DFT results

r2SCAN+rVV10 gives a Co2MnSi(110)/TiNb3O6(10-11) stack a shortest distance across the interface of 1.97 angstrom and a potential step due to the interface dipole of 0.447 eV. r2SCAN+rVV10 with HSE06 band edges predicts that the rhombohedral MoS2(0001)/rhombohedral GeTe(11-20) heterojunction has a valence-band edge of MoS2 above that of GeTe of -0.695 eV and a conduction-band edge of MoS2 above that of GeTe of 0.0104 eV. r2SCAN+rVV10 predicts that a Fe3Al2Si4(001)/WC(10-11) stack has a work of separation (WoS) of 4.29 J m-2, a shortest distance across the interface of 1.94 angstrom and a contact potential difference of -0.182 eV. r2SCAN+rVV10 with HSE06 band edges gives the Mg3Sb2(10-11)/KCl(100) heterojunction, coincidence cell 2 a valence-band edge of Mg3Sb2 above that of KCl of 4.53 eV and a conduction-band edge of Mg3Sb2 above that of KCl of -1.55 eV. r2SCAN+rVV10 predicts that a Mo2GaC(0001)/CaZn2As2(0001) stack (remark: this method failed a lab check: work of separation) has a work of separation (WoS) of 2.69 J m-2. r2SCAN+rVV10 gives Cmcm InI(010) on Fm-3m PbSe(100) a work of separation (WoS) of 0.380 J m-2, a shortest distance across the interface of 3.39 angstrom and a potential step due to the interface dipole of 0.0293 eV. r2SCAN+rVV10 gives Pm-3m LuMg(110) on Ima2 Ca2Ga2O5(010) (remark: this method failed a lab check: work of separation) a work of separation (WoS) of 2.87 J m-2. r2SCAN+rVV10 with HSE06 band edges predicts that the Pb2O3(100)/tetragonal BaTiO3(110) heterojunction has a valence-band edge of Pb2O3 above that of BaTiO3 of 1.21 eV and a conduction-band edge of Pb2O3 above that of BaTiO3 of -0.0874 eV.